DFT results

lanthanum metaborate (C2/c, monoclinic)
functional: Boltzmann equation in r²SCAN
relative coherence contribution to the lattice thermal conductivity at room temperature (BTE, r2SCAN): 8 %
r²SCAN-calculated mean κph at room temperature: 5.7 W/(m·K)
ratio of maximum to minimum directional lattice thermal conductivity at room temperature from the Boltzmann transport equation with the r2SCAN functional: 3.07
300 K lattice thermal conductivity (LTC) in the lowest-κ direction from r2SCAN Boltzmann transport calculations: 3.34 W/(m·K)
average frequency-normalised phonon linewidth at room temperature (Boltzmann transport, r2SCAN): 1.6 %

CaIr2P2 (P3221, trigonal)
functional: r2SCAN
relative coherence contribution to the lattice thermal conductivity at room temperature (BTE, r2SCAN): 3 %
ratio of maximum to minimum directional lattice thermal conductivity at room temperature from the Boltzmann transport equation with the r2SCAN functional: 1.63
300 K lattice thermal conductivity (LTC) in the lowest-κ direction from r2SCAN Boltzmann transport calculations: 4.05 W/(m·K)
average frequency-normalised phonon linewidth at room temperature (Boltzmann transport, r2SCAN): 1.0 %
κL along the highest-κ direction at room temperature (r2SCAN, BTE): 6.62 W/(m·K)
r2SCAN BTE mean free path Λ50 at 50% thermal conductivity accumulation at room temperature: 53.6 nm

half-Heusler yttrium platinum antimonide
functional: r2SCAN
relative coherence contribution to the lattice thermal conductivity at room temperature (BTE, r2SCAN): 1 %
ratio of maximum to minimum directional lattice thermal conductivity at room temperature from the Boltzmann transport equation with the r2SCAN functional: 1.00
300 K lattice thermal conductivity (LTC) in the lowest-κ direction from r2SCAN Boltzmann transport calculations: 4.18 W/(m·K)
average frequency-normalised phonon linewidth at room temperature (Boltzmann transport, r2SCAN): 1.3 %
κL along the highest-κ direction at room temperature (r2SCAN, BTE): 4.18 W/(m·K)
r2SCAN BTE mean free path Λ50 at 50% thermal conductivity accumulation at room temperature: 32.6 nm

α-strontium metatantalate
functional: Boltzmann equation in r²SCAN
relative coherence contribution to the lattice thermal conductivity at room temperature (BTE, r2SCAN): 11 %
r²SCAN-calculated mean κph at room temperature: 5 W/(m·K)
300 K lattice thermal conductivity (LTC) in the lowest-κ direction from r2SCAN Boltzmann transport calculations: 3.54 W/(m·K)
average frequency-normalised phonon linewidth at room temperature (Boltzmann transport, r2SCAN): 2.1 %